Computed values

r²SCAN gives an H atom (neighbours Ga at 1.64 Å (which has 4 O), Ga at 1.83 Å (4 O); nearest O at 2.41 and 2.60 Å) at an O vacancy holding one H (charge 0; as H on metal; the missing O was bonded to 3 Ga; nearest metals Ga at 1.7 Å, Ga at 1.9 Å, Ga at 2.2 Å, In at 3.1 Å and Ga at 3.4 Å) in amorphous In-Ga mixed oxide with a molar In-to-Ga ratio of 1:5 (remark: not checked against measurements; a learned potential made the glass; this form is never the stable one in HSE06) a ¹H isotropic hyperfine coupling constant of 13.1 MHz, a ¹H hyperfine coupling tensor principal component (smallest in magnitude) of 11.4 MHz, a second-strongest principal hyperfine coupling to the hydrogen-1 nucleus of 12.2 MHz and a ¹H HFCC (largest-magnitude principal component) of 15.8 MHz.

RPBE on r2SCAN geometries gives the recoil ejection of H from the surface of H-terminated Si(111) (one H per surface Si) after addition of 2.6 HCl per nm² (H recoil perpendicular to and away from the surface, site 0.70 Å below the outermost atom, 1 H–Si surface bond, cell area 1.15 nm², 0 K) (remark: the same calculation in r2SCAN missed its lab check on differences between elements' cohesive energies) a neutral H removal energy at frozen geometry of 3.46 eV.

GGA-PBEsol gives Ta [Im-3m] (under uniaxial tension along [211], all other stress components relaxed) a true axial stress σ_t under 1% tensile strain of 1.91 GPa, a true axial stress σ_t under 2.5% tensile strain of 4.57 GPa, a true axial stress σ_t under 5% tensile strain of 8.63 GPa, a true axial stress σ_t under 7.5% tensile strain of 11.6 GPa, a true axial stress σ_t under 10% tensile strain of 12.7 GPa and a true axial stress σ_t under 12.5% tensile strain of 14.1 GPa.

RPBE on r2SCAN+rVV10 geometries predicts that one Pt atom on free-standing monolayer h-BN with a single B vacancy, at 6% biaxial tension (remark: the same calculation in r2SCAN+rVV10 missed its lab check) has a binding energy at the most stable site, relative to the free atom (positive = bound) of 6.56 eV, a relative energy of the permeation transition state (reference: isolated atom) of -6.05 eV, an energy at the most stable site relative to an adatom on the pristine sheet of -5.09 eV and an energy at the top of the pass-through path measured from the adatom state on the pristine monolayer of -4.58 eV.

r2SCAN+rVV10 predicts that O2 adsorbed on bare Co(0001) (coverage 1.19 per nm², intact) (remark: this method missed its lab check; a lower site may have been missed; at best metastable, as a reacted form is lower in r2SCAN+rVV10) has a binding energy to the surface (negative if bound) of -1.97 eV.

PBEsol on rescaled r2SCAN geometries predicts that an unsupported (111) film with a thickness of 0.67 nm, made of Ir [Fm-3m] (slab of 3 atomic layers, ordered F adlayer (7.8 atoms/nm²) on the top surface) (remark: not checked against measurements) has a fluorine adsorption energy ΔE_ads per adatom (referenced to ½ F2, negative if favorable, without zero-point correction) of -2.45 eV.

RPBE gives an Ir(100) substrate with a pseudomorphic Ti coating (remark: the same calculation in r2SCAN+rVV10 missed its lab check on wetting) an energy per atom to add ML 1, referenced to strain-free bulk metal (negative if wetting) of -0.96 eV, a film growth energy per atom for monolayer 2, referenced to the relaxed bulk metal of 0.00 eV, a film growth energy per atom for monolayer 3, referenced to the relaxed bulk metal of 0.00 eV, a difference in surface energy between the 1 ML-covered and clean substrate, film atoms referenced to the bulk metal of -2.03 J/m2, a binding energy per atom of the first monolayer relative to free atoms (positive = bound) of 5.77 eV and an energy per atom to bury the first monolayer beneath the top substrate layer of -0.94 eV.

r2SCAN ΔSCF gives an In atom (with a share of the trapped electrons; neighbours O at 2.11, 2.18, 2.18 and 2.30 Å; nearest metal In at 2.89 Å; 2.71 Å from the defect) at interstitial H (charge -1; as a hydroxyl; nearest metals Ga at 2.4 Å, Ga at 2.7 Å, In at 2.7 Å, Ga at 2.8 Å and Ga at 3.1 Å) in amorphous indium gallium zinc oxide with an atomic ratio of In:Ga:Zn = 2:1:1 (remark: not checked against measurements; a learned potential made the glass; the structure isn't a minimum in HSE06; it may ionize in a larger cell; metals trap two of the electrons, and in HSE06 such forms are almost never as stable as charge +1; without the cell's charged background, about 0.2 eV higher per unit of positive charge) a XPS chemical shift ΔE_b of the In 3d level relative to its mean in the defect-free film of -0.34 eV.